## Fe$_2$Ni$_5$ (C2/c, No. 15)
DFT-LDA results
calculated bandgap energy: 0.00 eV

## MgZn2-type YbOs$_2$, Y substitutional on Yb ($\mathrm{Y_{Yb}}$), 1 of 12 replaced
r2SCAN meta-GGA results
substitution energy E$_{sub}$: -0.38 eV

## NbW$_3$S$_8$ (Pm, No. 6), two-dimensional (2D) nanosheet, 2-layer-thick film
rVV10 results
density of states within about 0.2 eV of the Fermi energy: 0.318 states/eV per atom

## Cd$_2$Mn$_3$O$_8$(110) surface (C2/m, No. 12), t$_{film}$ = 10.0 Å
r2SCAN meta-GGA results
remark: not the ground state
EA: 4.71 eV

## AsOF (P2$_1$/c, No. 14), Ge substitutional on As ($\mathrm{Ge_{As}}$), 1 of 8 replaced
DD-r²SCANH results
calculated highest occupied to lowest unoccupied eigenvalue gap: 4.413 eV
total spin magnetic moment of the cell: 1 μB
largest single-site spin moment (m$_{max}$): 0.176 μB

## D022 niobium trialuminide, As substitutional on Nb ($\mathrm{As_{Nb}}$), 20% As substitution
r2SCAN meta-GGA results
density of states within about 0.4 eV of the Fermi energy: 0.225 states/eV per atom

## Ba2AuN (R3m)
DFT (PBEsol) results
remark: doubtful
CBM effective mass: 0.24 mₑ

## K2NaCrF6 (Fm-3m), (110) surface, 5.8 Å film
DFT-LDA results
EA: 2.62 eV

## rubidium aluminate(110) surface (I$\bar{4}$2d, No. 122), t$_{film}$ = 15.8 Å
HSE06 hybrid DFT results
calculated E$_g$^dir: 4.391 eV

## Ta$_2$NbC$_3$(10$\bar{1}$0) surface (P$\bar{3}$m1, No. 164), t$_{film}$ = 10.9 Å
optB88-vdW results
remark: doubtful: it includes the strain energy of another functional's geometry
surface energy per unit area: 3.60 J/m2

## Mn$_2$Co$_5$Ni (I4/mmm, No. 139), vanadium substitutional on Mn, 1 of 8 replaced
r²SCAN+rVV10 results
remark: doubtful
density of states within about 0.4 eV of the Fermi energy: 0.791 states/eV per atom
spin polarization near the Fermi level: -50.69 %
total spin magnetic moment of the cell: 59.03 μB
largest single-site spin moment (m$_{max}$): 3.499 μB

## CsUAuSe$_3$(110) surface (Cmcm, No. 63), t$_{film}$ = 4.0 Å
DFT-LDA results
net magnetization: 0.33 Bohr magnetons per atom

## Ti3Ag3S8 (R-3m), neutral Ti interstitial, 28-atom cell, from the pure elements
r2SCAN meta-GGA results
remark: doubtful: the cells may differ in a second way, such as a distortion that only some of them made, so their differences needn't come from the stated change
ΔE$_f$: -3.11 eV

## MnSbTe (P3m1, No. 156), two-dimensional (2D) nanosheet, 2-layer-thick film
HSE06 hybrid DFT results
calculated bandgap energy: 0.00 eV

## MgCd$_6$ZnSe$_8$ (I$\bar{4}$m2, No. 119), S substitutional on Se ($\mathrm{S_{Se}}$) (next to 3 Cd and 1 Mg), 1 of 16 replaced
mBEEF results
remark: doubtful: it includes the strain energy of another functional's geometry
substitution energy E$_{sub}$: -0.21 eV

## ZrTi$_2$Pt$_9$ (P$\bar{3}$m1, No. 164)
OFR2 results
density of states within about 0.4 eV of the Fermi energy: 0.577 states/eV per atom